Computed values

TlAcCl [#166] by r²SCAN shifted to the HSE06 gap+SOC → n$_o$(589 nm) 3.87, real part of the refractive index for E ∥ c at 589 nm 4.15